| Crystal | Space group | Functional | Result |
|---|---|---|---|
| monoclinic NbMnO$_4$ | Pm | r²SCAN+U shifted to the HSE06 gap | principal refractive index at 589 nm (33° from a) 2.15; n at 589 nm along the indicatrix axis 40° from the crystallographic c axis 2.29; index of refraction for b-polarized light (589 nm) 2.49 |
| triclinic C$_{20}$H$_{10}$Cl$_2$N$_2$O$_2$ | P$\bar{1}$ | r²SCAN+rVV10 shifted to the HSE06 gap | principal refractive index at 589 nm (34° from a) 1.60; n at 589 nm along the indicatrix axis 54° from the crystallographic c axis 2.63; n at 589 nm along the indicatrix axis 37° from the crystallographic c axis 2.77 |
| CTGS (TaGa$_3$Ca$_3$Si$_2$O$_{14}$) | - | r²SCAN shifted to the HSE06 gap | n$_o$(589 nm) 1.78; index of refraction along c at a wavelength of 589 nm 1.83 |
| monoclinic SnPbH$_2$Cl$_8$ | C2/m | r²SCAN+rVV10 shifted to the HSE06 gap | index of refraction for b-polarized light (589 nm) 1.83; refractive index at 589 nm normal to the bc plane 1.85; index of refraction along c at a wavelength of 589 nm 1.98 |
| orthorhombic GdO$_4$I | Pca2$_1$ | r²SCAN+rVV10 shifted to the HSE06 gap | a-axis refractive index at 589 nm 2.18; index of refraction for b-polarized light (589 nm) 2.12; index of refraction along c at a wavelength of 589 nm 2.16 |
| rhombohedral DyNd$_3$S$_6$ | R$\bar{3}$ | r²SCAN+rVV10 shifted to the HSE06 gap | n$_o$(589 nm) 2.48; index of refraction along c at a wavelength of 589 nm 2.44 |
| Eu(NH3)2Br2 | C2/m | r²SCAN+rVV10 shifted to the HSE06 gap | n at 589 nm along the indicatrix axis 48° from the crystallographic c axis 1.58; principal refractive index at 589 nm (40° from a) 1.66; index of refraction for b-polarized light (589 nm) 1.69 |
| Tl2Mg2US6 | C2/m | r²SCAN+rVV10 shifted to the HSE06 gap | principal refractive index at 589 nm (11° from a) 2.77; index of refraction for b-polarized light (589 nm) 2.93; n at 589 nm along the indicatrix axis 28° from the crystallographic c axis 2.95 |
| orthorhombic Zn$_2$CdMg$_2$Se$_5$ | Imm2 | r²SCAN+rVV10 shifted to the HSE06 gap | a-axis refractive index at 589 nm 2.47; index of refraction for b-polarized light (589 nm) 2.45; index of refraction along c at a wavelength of 589 nm 2.45 |
| monoclinic GaRb$_2$As$_2$ | P2$_1$/c | r²SCAN+rVV10 shifted to the HSE06 gap | n at 589 nm along the indicatrix axis 18° from the crystallographic c axis 2.31; principal refractive index at 589 nm (10° from a) 2.95; index of refraction for b-polarized light (589 nm) 3.80 |
| rhombohedral ZrPm$_3$Li$_3$Se$_8$ | R$\bar{3}$m | r²SCAN+rVV10 shifted to the HSE06 gap | n$_o$(589 nm) 3.04; index of refraction along c at a wavelength of 589 nm 2.75 |
| C4H3FN2O2 | P21/c | r²SCAN+rVV10 shifted to the HSE06 gap | n at 589 nm along the indicatrix axis 20° from the crystallographic c axis 1.47; index of refraction for b-polarized light (589 nm) 1.82; principal refractive index at 589 nm (37° from a) 2.06 |
| monoclinic RuCsF$_5$ | C2/c | r²SCAN shifted to the HSE06 gap | index of refraction for b-polarized light (589 nm) 1.64; refractive index at 589 nm normal to the bc plane 1.65; index of refraction along c at a wavelength of 589 nm 1.88 |
| triclinic C$_{10}$H$_{14}$F$_6$N$_2$O$_4$V$_2$ | P$\bar{1}$ | r²SCAN+rVV10 shifted to the HSE06 gap | principal refractive index at 589 nm (47° from a) 1.56; real part of the refractive index at 589 nm with the electric field 37° off the b axis 1.76; n at 589 nm along the indicatrix axis 20° from the crystallographic c axis 1.88 |
| Cu2FeO2(BO3) | P21/c | r²SCAN+U shifted to the HSE06 gap | principal refractive index at 589 nm (17° from a) 2.04; index of refraction for b-polarized light (589 nm) 2.25; n at 589 nm along the indicatrix axis 25° from the crystallographic c axis 2.34 |
| monoclinic Ac$_2$GeF$_8$ | C2 | r²SCAN shifted to the HSE06 gap | principal refractive index at 589 nm (38° from a) 1.65; index of refraction for b-polarized light (589 nm) 1.65; n at 589 nm along the indicatrix axis 16° from the crystallographic c axis 1.67 |